Formula	Symmetry	System	Functional	Remark	Result
complex of Mn_Mo and a nearby H adatom in unsupported monolayer 2H-MoTe2	-	-	r2SCAN+rVV10 + SOC	the same atoms are lower as another defect; such values missed their lab check	transition level above valence band (+1/0) 0.08 eV; transition level below conduction band (+1/0) 0.96 eV; transition level relative to the vacuum level (+1/0) -4.87 eV; transition level above valence band (0/-1) 0.64 eV; transition level below conduction band (0/-1) 0.40 eV; transition level relative to the vacuum level (0/-1) -4.31 eV
cubic boron nitride	-	interstitial argon	DD-RSH-CAM	the carriers may be the host's own; a lower state may be missing; this method missed its lab check	transition level above valence band (+2/+1) 3.06 eV; transition level below conduction band (+2/+1) 3.48 eV
free-standing WSi2N4 monolayer with In at the Si site	-	-	dielectric-dependent range-separated hybrid r2SCAN	a shallow level, mostly set by the cell's size; depends on the cell's size; such values missed their lab check	transition level above valence band (0/-1) 0.84 eV; transition level below conduction band (0/-1) 2.42 eV; transition level relative to the vacuum level (0/-1) -4.95 eV
zinc-blende ZnSe	F-43m	iridium dopant on a zinc site	HSE06	spin-orbit coupling matters here, and is left out; less sure for a partly filled d or f shell; the host's gap may be too narrow	transition level above valence band (+1/0) 0.66 eV; transition level below conduction band (+1/0) 1.76 eV; transition level above valence band (0/-1) 2.11 eV; transition level below conduction band (0/-1) 0.31 eV
orthorhombic Si2CN4 (silicon carbodiimide nitride)	Aea2	niobium dopant on a carbon site	r2SCAN with HSE06 band edges	less sure for a partly filled d or f shell; the carriers may be the host's own; a charge may not be stable; the host's gap may be too narrow; this method missed its lab check	transition level above valence band (-1/-2) 4.44 eV; transition level below conduction band (-1/-2) 1.33 eV
zinc-blende ZnS	-	interstitial potassium	DD-RSH-CAM	a lower state may be missing; this method missed its lab check	transition level above valence band (+1/0) 3.63 eV; transition level below conduction band (+1/0) 0.47 eV
alpha-aluminum(III) oxide	-	carbon dopant on an aluminum site, total spin moment of 1 μB in the +2 charge state and 0 μB in the +1 charge state	r²SCAN	this method missed its lab check	transition level above valence band (+2/+1) 0.02 eV; transition level below conduction band (+2/+1) 7.13 eV
hafnon (hafnium(IV) silicate)	-	magnesium dopant on a silicon site	DD-RSH-CAM	-	transition level above valence band (+2/+1) 1.81 eV; transition level below conduction band (+2/+1) 7.08 eV; transition level above valence band (+1/-1) 2.75 eV; transition level below conduction band (+1/-1) 6.15 eV; transition level above valence band (-1/-2) 2.83 eV; transition level below conduction band (-1/-2) 6.07 eV
N on O's site in amorphous In-Ga-Zn oxide (In:Ga:Zn = 2:2:1)	-	at an O site originally bonded to Ga at 1.85 Å, Ga at 1.86 Å, In at 2.25 Å	HSE06	a learned potential made the glass; not checked against measurements, and a related check on crystals missed; one site in one model; includes a lasting rearrangement of the glass	transition level above valence band (+1/-1) 1.88 eV
tetragonal InAlP2	P-4m2	platinum dopant on an aluminum site	G0W0@r2SCAN + r2SCAN relaxation energies	spin-orbit coupling matters here, and is left out; less sure for a partly filled d or f shell; a doubtful quasiparticle; not converged with the cell's size; not checked against measurements	transition level above valence band (0/-1) 1.08 eV
cubic Sc2O3	Ia-3	Al on Sc's site next to a vacancy of O, in its lowest form at each charge	DD-r2SCAN	not checked against measurements	transition level above valence band (+1/0) 5.02 eV; pressure coefficient of the transition level's height above the valence band (+1/0) -3 meV/GPa; pressure coefficient of the transition level's depth below the conduction band (+1/0) 11 meV/GPa
YAG (yttrium aluminium garnet)	Ia-3d	iridium dopant on an aluminum site, 16a site, CN = 6 (O), d_avg = 1.92 Å	DD-RSH-CAM	spin-orbit coupling matters here, and is left out; less sure for a partly filled d or f shell; the carriers may be the host's own; a charge may not be stable; the host's gap may be too wide	transition level above valence band (+3/+2) 1.16 eV; transition level below conduction band (+3/+2) 6.92 eV; transition level above valence band (0/-1) 6.90 eV; transition level below conduction band (0/-1) 1.18 eV; transition level above valence band (-1/-4) 7.18 eV; transition level below conduction band (-1/-4) 0.90 eV
w-aluminium nitride	-	complex of a germanium dopant on an aluminum site and the nitrogen vacancy, spin magnetic moments of 1 and 0 μB in charge states -1 and -2, respectively, metastable in charge state -2	HSE06	one charge is never the lowest (negative U)	transition level above valence band (-1/-2) 5.18 eV; transition level below conduction band (-1/-2) 0.42 eV
polar orthorhombic hafnium(IV) oxide	Pca21	complex of a carbon dopant on an oxygen site and a scandium dopant on a hafnium site, ground-state configuration in each charge state	DD-r2SCAN	not checked against measurements	transition level above valence band (+2/-1) 3.74 eV; pressure coefficient of the transition level's height above the valence band (+2/-1) 5 meV/GPa; pressure coefficient of the transition level's depth below the conduction band (+2/-1) 6 meV/GPa
Ti adatom on freestanding monolayer 2H-WSe2 under 4% biaxial tensile strain	-	-	r2SCAN+rVV10	such values missed their lab check	transition level above valence band (+2/+1) -0.22 eV; transition level below conduction band (+2/+1) 1.34 eV; transition level relative to the vacuum level (+2/+1) -5.62 eV
β-gallium sesquioxide	-	complex of a calcium dopant on a gallium site and the gallium vacancy, first Ga site 4-coordinate by O, mean 1.84 Å, second Ga site 6-coordinate by O, mean 2.00 Å, spin-only moments 0 μB (charge -2) and 1 μB (charge -3), charge -2 in a higher-lying local minimum	HSE06	one charge is never the lowest (negative U); may be a broken-symmetry spin state; the pair isn't bound at some charges; an unsure charge correction	transition level above valence band (-2/-3) 1.67 eV; transition level below conduction band (-2/-3) 2.54 eV
MgAl2O4 spinel	Fd-3m	Bi on Al's site	r2SCAN with HSE06 band edges	spin-orbit coupling matters here, and is left out; an unsure finite-size correction; the host's gap may be too narrow	transition level above valence band (+2/+1) 2.30 eV; transition level below conduction band (+2/+1) 4.88 eV; transition level above valence band (-2/-3) 6.80 eV; transition level below conduction band (-2/-3) 0.38 eV
wurtzite CdS	P63mc	Sc on Cd's site	HSE06 + a hydrogenic model with r2SCAN's band mass	less sure for a partly filled d or f shell; this method missed its lab check	transition level above valence band (+1/0) 2.20 eV; transition level below conduction band (+1/0) 0.03 eV
cubic Ga3AlP4	P-43m	fluorine dopant on a phosphorus site, ordered alloy	DD-RSH-CAM	-	transition level above valence band (+2/0) 0.98 eV; transition level below conduction band (+2/0) 1.39 eV
added Mo atom in a-TiSi2O6	-	lowest-energy site per supercell, averaged over supercells	PBEsol on r2SCAN geometries	not checked against measurements; a learned potential made the glass; an electronic state is unsure	transition level above valence band (+3/+2) 1.22 eV; transition level above valence band (+2/+1) 1.89 eV
wurtzite gallium mononitride	P63mc	complex of a phosphorus dopant on a nitrogen site and a native gallium interstitial, ground-state configuration in each charge state	HSE06	not checked against measurements	transition level above valence band (+3/+1) 2.01 eV; pressure coefficient of the transition level's height above the valence band (+3/+1) 12 meV/GPa; pressure coefficient of the transition level's depth below the conduction band (+3/+1) 26 meV/GPa
ZnTe	F-43m	Sb on Zn's site, net spin 0 μB at charge +1 and 1 μB at charge 0	HISS	this method missed its lab check	transition level above valence band (+1/0) 1.49 eV; transition level below conduction band (+1/0) 1.15 eV
rutile tin(IV) oxide	-	nickel dopant on a tin site, spin magnetic moments of 0 and 1 μB in charge states 0 and -1, respectively, metastable in charge state -1	r²SCAN	this method missed its lab check	transition level above valence band (0/-1) 1.08 eV; transition level below conduction band (0/-1) 0.70 eV
rhombohedral perovskite lanthanum aluminium oxide	-	bismuth dopant on an aluminum site	r2SCAN with HSE06 band edges	spin-orbit coupling matters here, and is left out; r2SCAN misplaces the host's 4f levels; the host's gap may be too narrow	transition level above valence band (+2/0) 2.88 eV; transition level below conduction band (+2/0) 2.44 eV